DFT results

formula, space group, system, theory, remark, result, observed
α-Sn, -, "(110) slab, film thickness: 6.9 Å, termination: H", DFT-PBEsol, -, excess energy per unit surface area vs. the bulk and free H2 molecules 0.468 J/m^2, -
zinc blende CdSe, "F-43m, #216", "(110) slab, film thickness 8.8 Å", WC, doubtful: it includes the strain energy of another functional's geometry, surface energy 0.4 J/m^2, -
zinc blende AlAs, -, "(110) slab, film thickness 6.0 Å", RPBE, -, conduction band minimum below the vacuum level 5.0 eV, "AlAs (zincblende, F-43m): electron affinity = 3.51 eV (298 K)"
ScAlN2, P-4m2, -, WC, -, mixing energy relative to AlN and ScN in the F-43m structure 93.48 meV per atom, -
In2Ga2As3P, Fmm2, -, PET-OMat-S (machine-learned potential), -, highest Γ-point phonon frequency of the simulation cell 306.2 1/cm; mixing energy relative to InGaAs2 and InGaP2 in the P-4m2 structure 3.836 meV per atom, -
Sn2ZrGeO8, "I-4, #82", -, DFT-PBEsol, doubtful: the cell and its end members may not have kept one structure, mixing energy relative to Zr3GeO8 and Sn3GeO8 in the I-42m structure 6.285 meV per atom, -
TiVO4, Cmmm, "(100) surface, 12.9 Å film", DFT-PBE, -, D(E) averaged from about 0.2 eV below to about 0.2 eV above EF 0.276 states/eV per atom; spin polarization near EF 99.59 %; largest local magnetic moment (spin contribution) 0.964 μ_B, -
HgMg5STe2Se3, "Cm, #8", -, DFT-PBEsol, -, orientationally averaged effective hole mass (harmonic average) 0.451 m_0; mixing energy relative to Mg5HgSTe5 and Mg5HgSSe5 in the Cm structure 20.55 meV per atom, -